We ran r2SCAN + SOC on rhombohedral FrTlCl2 (space group R-3m, #166) and found that its hole-band spin splitting is 0.00 meV, its valence-band spin-splitting coefficient α is 0.00 eV Å, its spin-splitting energy ΔE (CB) is 0.00 meV and its conduction-band spin-splitting constant α is 0.00 eV Å.
When orthorhombic AgPO3 (space group Pnma, #62) is calculated with r2SCAN + SOC, the hole-band spin splitting is 0.00 meV, the valence-band spin-splitting coefficient α is 0.00 eV Å, the spin-splitting energy ΔE (CB) is 0.00 meV and the conduction-band spin-splitting constant α is 0.00 eV Å.
We ran r2SCAN + SOC on triclinic C26H34N2O4S4 (space group P-1, #2) and found that its hole-band spin splitting is 0.00 meV, its valence-band spin-splitting coefficient α is 0.00 eV Å, its spin-splitting energy ΔE (CB) is 0.00 meV and its conduction-band spin-splitting constant α is 0.00 eV Å.
When tetragonal Cs3MgH5 (space group I4/mcm, #140) is calculated with r2SCAN + SOC, the hole-band spin splitting is 0.00 meV, the valence-band spin-splitting coefficient α is 0.00 eV Å, the spin-splitting energy ΔE (CB) is 0.00 meV and the conduction-band spin-splitting constant α is 0.00 eV Å.
When monoclinic GeO2 (space group C2/c, #15) is calculated with r2SCAN + SOC, the hole-band spin splitting is 0.00 meV, the valence-band spin-splitting coefficient α is 0.00 eV Å, the spin-splitting energy ΔE (CB) is 0.00 meV and the conduction-band spin-splitting constant α is 0.00 eV Å.
When Ba5GeBi2 (space group Pnma) is calculated with r2SCAN + SOC, the hole-band spin splitting is 0.00 meV, the valence-band spin-splitting coefficient α is 0.00 eV Å, the spin-splitting energy ΔE (CB) is 0.00 meV and the conduction-band spin-splitting constant α is 0.00 eV Å.
When monoclinic K2CeBr4Cl2 (space group C2/m, #12) is calculated with r2SCAN + SOC, the hole-band spin splitting is 0.00 meV, the valence-band spin-splitting coefficient α is 0.00 eV Å, the spin-splitting energy ΔE (CB) is 0.00 meV and the conduction-band spin-splitting constant α is 0.00 eV Å.
When Sr2ZnTe3 (space group Pnma) is calculated with r2SCAN + SOC, the hole-band spin splitting is 0.00 meV, the valence-band spin-splitting coefficient α is 0.00 eV Å, the spin-splitting energy ΔE (CB) is 0.00 meV and the conduction-band spin-splitting constant α is 0.00 eV Å.
When monoclinic C12H28Cd3N30O2 (space group C2, #5) is calculated with r2SCAN + SOC, the hole-band spin splitting is 0.00 meV and the spin-splitting energy ΔE (CB) is 0.00 meV.
We ran r2SCAN + SOC on monoclinic Ca3TeO6 (space group P21/c, #14) and found that its hole-band spin splitting is 0.00 meV, its valence-band spin-splitting coefficient α is 0.00 eV Å, its spin-splitting energy ΔE (CB) is 0.00 meV and its conduction-band spin-splitting constant α is 0.00 eV Å.
When rhombohedral AcAl3(BO3)4 (space group R32, #155) is calculated with r2SCAN + SOC, the hole-band spin splitting is 1 meV, the valence-band spin-splitting coefficient α is 0.06 eV Å and the spin-splitting energy ΔE (CB) is 1 meV.
When La4B6O15 (space group C2/c) is calculated with r2SCAN + SOC, the hole-band spin splitting is 0.00 meV, the valence-band spin-splitting coefficient α is 0.00 eV Å, the spin-splitting energy ΔE (CB) is 0.00 meV and the conduction-band spin-splitting constant α is 0.00 eV Å.
We ran r2SCAN + SOC on monoclinic BaPbBe2F8 (space group C2/m, #12) and found that its hole-band spin splitting is 0.00 meV, its valence-band spin-splitting coefficient α is 0.00 eV Å, its spin-splitting energy ΔE (CB) is 0.00 meV and its conduction-band spin-splitting constant α is 0.00 eV Å.
We ran r2SCAN + SOC on C7H5F2NO2 (space group P212121) and found that its hole-band spin splitting is 0.00 meV and its spin-splitting energy ΔE (CB) is 0.00 meV.
When tetragonal CuAuGa2S4 (space group I-4, #82) is calculated with r2SCAN + SOC, the hole-band spin splitting is 9 meV, the valence-band spin-splitting coefficient α is 0.19 eV Å, the spin-splitting energy ΔE (CB) is 0.00 meV and the conduction-band spin-splitting constant α is 0.11 eV Å.
We ran r2SCAN + SOC on trigonal Na2Ba6Nb2O9(PO4)2 (space group P-3m1, #164) and found that its hole-band spin splitting is 0.00 meV, its valence-band spin-splitting coefficient α is 0.00 eV Å, its spin-splitting energy ΔE (CB) is 0.00 meV and its conduction-band spin-splitting constant α is 0.00 eV Å.
We ran r2SCAN + SOC on triclinic Bi14CrO24 (space group P1, #1) and found that its hole-band spin splitting is 51 meV, its spin-splitting energy ΔE (CB) is 30 meV and its conduction-band spin-splitting constant α is 0.12 eV Å.
We ran r2SCAN + SOC on rhombohedral K3B6O10Cl (space group R3m, #160) and found that its hole-band spin splitting is 8 meV, its valence-band spin-splitting coefficient α is 0.05 eV Å and its spin-splitting energy ΔE (CB) is 0.00 meV.
When monoclinic Rb3Sr2SbO6 (space group C2/m, #12) is calculated with r2SCAN + SOC, the hole-band spin splitting is 0.00 meV, the valence-band spin-splitting coefficient α is 0.00 eV Å, the spin-splitting energy ΔE (CB) is 0.00 meV and the conduction-band spin-splitting constant α is 0.00 eV Å.
When tetragonal Sr3GeO5 (space group I4/mcm, #140) is calculated with r2SCAN + SOC, the hole-band spin splitting is 0.00 meV, the valence-band spin-splitting coefficient α is 0.00 eV Å, the spin-splitting energy ΔE (CB) is 0.00 meV and the conduction-band spin-splitting constant α is 0.00 eV Å.
When triclinic C4H10K2O12P4Zn2 (space group P-1, #2) is calculated with r2SCAN + SOC, the hole-band spin splitting is 0.00 meV, the valence-band spin-splitting coefficient α is 0.00 eV Å, the spin-splitting energy ΔE (CB) is 0.00 meV and the conduction-band spin-splitting constant α is 0.00 eV Å.
We ran r2SCAN + SOC on Na3Tl3PdO8 (space group R-3m) and found that its hole-band spin splitting is 0.00 meV, its valence-band spin-splitting coefficient α is 0.00 eV Å, its spin-splitting energy ΔE (CB) is 0.00 meV and its conduction-band spin-splitting constant α is 0.00 eV Å.
When monoclinic NaTl3In2Br6 (space group C2/m, #12) is calculated with r2SCAN + SOC, the hole-band spin splitting is 0.00 meV, the valence-band spin-splitting coefficient α is 0.00 eV Å, the spin-splitting energy ΔE (CB) is 0.00 meV and the conduction-band spin-splitting constant α is 0.00 eV Å.
When tetragonal scheelite BiVO4 (space group I41/a, #88) is calculated with r2SCAN + SOC, the hole-band spin splitting is 0.00 meV, the valence-band spin-splitting coefficient α is 0.00 eV Å, the spin-splitting energy ΔE (CB) is 0.00 meV and the conduction-band spin-splitting constant α is 0.00 eV Å.
When Cs2Y2SeS3 (space group P3m1) is calculated with r2SCAN + SOC, the hole-band spin splitting is 0.00 meV and the spin-splitting energy ΔE (CB) is 0.00 meV.
We ran r2SCAN + SOC on triclinic C36H30I2P2Pd (space group P-1, #2) and found that its hole-band spin splitting is 0.00 meV, its valence-band spin-splitting coefficient α is 0.00 eV Å, its spin-splitting energy ΔE (CB) is 0.00 meV and its conduction-band spin-splitting constant α is 0.00 eV Å.
When Tl3Sr2PaTe6 (space group C2/m) is calculated with r2SCAN + SOC, the hole-band spin splitting is 0.00 meV, the valence-band spin-splitting coefficient α is 0.00 eV Å, the spin-splitting energy ΔE (CB) is 0.00 meV and the conduction-band spin-splitting constant α is 0.00 eV Å.
When monoclinic ThS2Br2 (space group C2/m, #12) is calculated with r2SCAN + SOC, the hole-band spin splitting is 0.00 meV, the valence-band spin-splitting coefficient α is 0.00 eV Å, the spin-splitting energy ΔE (CB) is 0.00 meV and the conduction-band spin-splitting constant α is 0.00 eV Å.
When CaAl2O4 (space group P21/m) is calculated with r2SCAN + SOC, the hole-band spin splitting is 0.00 meV, the valence-band spin-splitting coefficient α is 0.00 eV Å, the spin-splitting energy ΔE (CB) is 0.00 meV and the conduction-band spin-splitting constant α is 0.00 eV Å.
We ran r2SCAN + SOC on tetragonal Rb2AlH5 (space group P4/mmm, #123) and found that its hole-band spin splitting is 0.00 meV, its valence-band spin-splitting coefficient α is 0.00 eV Å, its spin-splitting energy ΔE (CB) is 0.00 meV and its conduction-band spin-splitting constant α is 0.00 eV Å.
When matteuccite (NaHSO4·H2O) is calculated with r2SCAN + SOC, the hole-band spin splitting is 0.00 meV and the spin-splitting energy ΔE (CB) is 0.00 meV.
We ran r2SCAN + SOC on C2H5N4O3PZn (space group P21/c) and found that its hole-band spin splitting is 0.00 meV, its valence-band spin-splitting coefficient α is 0.00 eV Å, its spin-splitting energy ΔE (CB) is 0.00 meV and its conduction-band spin-splitting constant α is 0.00 eV Å.